DFT results

At the PBEsol level, Ag₃Li₃PAs in P3m1, No. 156 shows a length of lattice vector a of 4.387 Å, a c of 7.816 Å, a calculated density of 5.740 g/cc, a mean distance to the closest neighbouring atom of 2.567 Å, a shortest Ag–neighbor distance in the first coordination shell of 2.535 Å and a distance from Ag to its farthest first-shell neighbor of 2.948 Å.

According to PBEsol, ScGe₂NbO₈ in I-4, No. 82 (+2% uniaxial strain along [001]) has a length of lattice vector a of 4.773 Å, a c of 10.62 Å, a calculated density of 5.643 g/cc, a mean distance to the closest neighbouring atom of 1.830 Å, a shortest Nb–neighbor distance in the first coordination shell of 2.011 Å and a distance from Nb to its farthest first-shell neighbor of 2.232 Å.